Simulation summary

## Zr8Ti2Sb7 (P-31m)
r2SCAN meta-GGA results
elastic bulk modulus: 117 GPa
shear modulus of elasticity: 55 GPa
Young's modulus E: 143 GPa

## TlSr2AsTe4 (Cm)
r2SCAN+rVV10 results
wavenumber of the lowest optical phonon at the Γ point: 34 cm-1
highest phonon frequency at Γ with the non-analytical term correction: 187 cm-1

## LiMoO3F (P21/m)
HSE06 hybrid DFT results
ΔH_f: -2.2 eV per atom

## ordered Cs0.5Rb0.5N3 (P4/m)
r2SCAN meta-GGA results
incompressibility: 19 GPa

## ZnIn2P2O7 (P-421m)
r2SCAN meta-GGA results
density: 3.70 g/cm^3
ΔE vs. competing phases: 94 meV/atom
cohesion energy: 4.66 eV per atom

## SbOI (Cmce)
vdW-DF3-opt2 results
calculated minimum vertical gap between the valence and conduction bands: 1.63 eV

## CeP5 (P21/m)
r2SCAN meta-GGA results
remark: the magnetic order is undecided
max. atomic moment: 0.95 Bohr magnetons
μ_0M_s: 0.09 T
energy of the lowest non-ferromagnetic order relative to the ferromagnetic state: -4 meV per magnetic atom

## Ba2SrWO6 (R-3)
r2SCAN+rVV10 results
density: 6.81 g/cm^3
ΔE vs. competing phases: -33 meV/atom
cohesion energy: 6.24 eV per atom

## SmO(OH) (P21)
r2SCAN meta-GGA results
density: 6.36 g/cm^3
ΔE vs. competing phases: -27 meV/atom

## RbIr2P2 (I4/mmm)
phonons alone in r2SCAN, at 300 K results
mean free path of conduction electrons at room temperature with the r2SCAN meta-GGA: 12.7 nm

## SnCl3 (R-3)
r2SCAN+rVV10 results
density: 3.50 g/cm^3
ΔE vs. competing phases: 15 meV/atom
cohesion energy: 3.03 eV per atom

## NbW3 (Fm-3m)
PBEsol, at 300 K with vibrations results
PBEsol volume at room temperature including vibrational effects: 16.12 Å3/atom

## KAlTiO4 (I-4)
GW (G₀W₀@r2SCAN) results
calculated band gap: 7.3 eV

## HfAl2 (Fd-3m)
r2SCAN meta-GGA results
lowest principal value of ρ_e-ph at room temperature from the r2SCAN functional: 23.32 μΩ·cm
ratio of the largest to the smallest principal resistivity calculated with r2SCAN: 1
phonon-limited electrical resistivity at 77 K from the Ziman formula: 3.40 μΩ·cm
phonon-limited temperature coefficient of resistivity α (r2SCAN, 300 K): 0.374 % per K
electron transport lifetime τ_tr at room temperature (Drude model, r2SCAN): 44.1 fs
r2SCAN plasma frequency: 2.18 eV

## CuBC4N4 (P-43m)
r2SCAN meta-GGA results
magnetization M: 0.0 μ_B/atom

## Sb2O3 (Pnma)
HSE06 hybrid DFT results
calculated band gap: 3.9 eV
experiment: Sb2O3 (senarmontite, Fd-3m): band gap 4.2 eV